Calculated properties

Formula & Symmetry & System & Theory & Computed band gap [eV] \\
\hline
In$_2$Te(001) slab & No. 12 & 12.6 Å thick & HSE06 & 0.0 \\